Calculated properties

crystal & space group & case & theory & remark & result \\
\hline
BN & F$\bar{4}$3m & titanium-on-boron substitution, q = +1, defect density 1×10²⁰ cm⁻³, without phonon-carrier scattering & r2SCAN + T-matrix and Boltzmann transport & this method missed its lab check on dopants that give free carriers; the defect's scattering is probably a little low & mean phonon-defect scattering rate (3 THz) 1.1 ns⁻¹; mean phonon-defect scattering rate (4 THz) 5.3 ns⁻¹; mean phonon-defect scattering rate (6 THz) 270 ns⁻¹; mean phonon-defect scattering rate (8 THz) 250 ns⁻¹; mean phonon-defect scattering rate (12 THz) 110 ns⁻¹; mean phonon-defect scattering rate (16 THz) 120 ns⁻¹ \\
monoclinic Ga$_2$O$_3$ & - & erbium-on-gallium substitution, octahedral Ga position, charge q = 0, defect density 1e20 cm⁻³ & PBEsol (partly with r2SCAN force constants) + T-matrix and Boltzmann transport & the same calculation in r2SCAN missed its lab check & mean phonon-defect scattering rate (1.5 THz) 12 ns⁻¹; mean phonon-defect scattering rate (2 THz) 120 ns⁻¹; mean phonon-defect scattering rate (3 THz) 97 ns⁻¹; mean phonon-defect scattering rate (4 THz) 55 ns⁻¹; mean phonon-defect scattering rate (6 THz) 49 ns⁻¹ \\
β-Si$_3$N$_4$ & - & phosphorus-on-silicon substitution, q = +1, defect density 1×10²⁰ cm⁻³, without phonon-carrier scattering & r2SCAN + T-matrix and Boltzmann transport & this method missed its lab check on dopants that give free carriers; the defect's scattering is probably a little low; this method makes the pure crystal's conductivity far too high & mean phonon-defect scattering rate (2 THz) 0.031 ns⁻¹; mean phonon-defect scattering rate (3 THz) 0.36 ns⁻¹; mean phonon-defect scattering rate (4 THz) 0.59 ns⁻¹; mean phonon-defect scattering rate (6 THz) 3.2 ns⁻¹; mean phonon-defect scattering rate (8 THz) 11 ns⁻¹; mean phonon-defect scattering rate (12 THz) 23 ns⁻¹ \\
4H-SiC & P63mc & H on C's site, 4H polytype, quasi-cubic (k) C site, charge +1, H relaxed off the site, no free-carrier scattering, 1e20 defects/cm³ & PBEsol (partly with r2SCAN force constants) + T-matrix and Boltzmann transport & the same calculation in r2SCAN missed its lab check on dopants that give free carriers; the defect's scattering is probably a little low; from a small supercell, whose images affect the defect strongly; rough, as an atom is too loosely held to be harmonic & mean phonon-defect scattering rate (2 THz) 5.9 ns⁻¹; mean phonon-defect scattering rate (3 THz) 100 ns⁻¹; mean phonon-defect scattering rate (4 THz) 270 ns⁻¹; mean phonon-defect scattering rate (6 THz) 110 ns⁻¹; mean phonon-defect scattering rate (8 THz) 150 ns⁻¹; mean phonon-defect scattering rate (12 THz) 120 ns⁻¹ \\
c-In$_2$O$_3$ & - & zinc-on-indium substitution, In site with C2 symmetry, charge state -1, free-carrier scattering neglected, defect concentration 1 × 10²⁰ cm⁻³ & r2SCAN + T-matrix and Boltzmann transport & this method missed its lab check on dopants that give free carriers; the defect's scattering is probably a little low & mean phonon-defect scattering rate (0.5 THz) 0.017 ns⁻¹; mean phonon-defect scattering rate (1 THz) 0.26 ns⁻¹; mean phonon-defect scattering rate (1.5 THz) 1.2 ns⁻¹; mean phonon-defect scattering rate (2 THz) 3.7 ns⁻¹; mean phonon-defect scattering rate (3 THz) 12 ns⁻¹; mean phonon-defect scattering rate (4 THz) 23 ns⁻¹ \\
wurtzite ZnO & - & oxygen vacancies, charge state 0, 1×10²⁰ defects per cm³ & PBEsol (partly with r2SCAN force constants) + T-matrix and Boltzmann transport & the same calculation in r2SCAN missed its lab check; the longest shear waves are probably too slow; a lower structure may have been missed; this charge state may not be the stable one & mean phonon-defect scattering rate (0.5 THz) 0.030 ns⁻¹; mean phonon-defect scattering rate (1 THz) 0.37 ns⁻¹ \\
wurtzite AlN & - & carbon-on-aluminum substitution, 1×10²⁰ cm⁻³ defects in the -1 charge state, C displaced from the lattice site on relaxation, without phonon–carrier scattering & HSE06 (partly with r2SCAN force constants) + T-matrix and Boltzmann transport & the same calculation in r2SCAN missed its lab check on dopants that give free carriers; the defect's scattering is probably a little low & mean phonon-defect scattering rate (2 THz) 0.41 ns⁻¹; mean phonon-defect scattering rate (3 THz) 2.3 ns⁻¹; mean phonon-defect scattering rate (4 THz) 8.6 ns⁻¹; mean phonon-defect scattering rate (6 THz) 110 ns⁻¹; mean phonon-defect scattering rate (8 THz) 130 ns⁻¹; mean phonon-defect scattering rate (12 THz) 140 ns⁻¹ \\
B3 AlP & - & oxygen-on-phosphorus substitution, 1×10²⁰ cm⁻³ defects in the -1 charge state, O displaced from the lattice site on relaxation, without phonon–carrier scattering & r2SCAN + T-matrix and Boltzmann transport & this method missed its lab check on dopants that give free carriers; the defect's scattering is probably a little low & mean phonon-defect scattering rate (1 THz) 0.23 ns⁻¹; mean phonon-defect scattering rate (1.5 THz) 1.3 ns⁻¹; mean phonon-defect scattering rate (2 THz) 5.0 ns⁻¹; mean phonon-defect scattering rate (3 THz) 49 ns⁻¹; mean phonon-defect scattering rate (4 THz) 95 ns⁻¹; mean phonon-defect scattering rate (6 THz) 130 ns⁻¹ \\